DFT results

A Cl atom (in AlCl2; bonded to Al; one of 2 alike) of the adsorbed product of the step N-H* + AlCl3 → N-AlCl2* + HCl on low-cristobalite SiO2(101) covered with NH2 at an areal density of 4.9 nm⁻² (surface concentration Γ = 0.61 nm⁻²) was studied in r2SCAN ΔSCF on r2SCAN+rVV10 geometries (remark: its lab check passed, but had no case like this; one of several forms of this termination; the surface is metastable, as it has a lower form; the product may have lower forms), where its E_B(Cl 2p3/2) (adsorbate-free surface E_vac = 0, calibrated to one experimental line) equals 203.37 eV.

A Cl atom (bonded to Hf, and to Hf of the surface; accepting an H bond from O) of intact adsorbed HfCl4 on hydroxylated m-HfO2(001) at a bridging OH coverage of 7.6 nm⁻² (surface concentration Γ = 0.95 nm⁻²) was studied in HSE06 ΔSCF on r2SCAN+rVV10 geometries (remark: its lab check passed, but had no case like this; partly dissociated, with a bond stretched by over 18%), where its E_B(Cl 2p3/2) (adsorbate-free surface E_vac = 0, calibrated to one experimental line) equals 203.91 eV.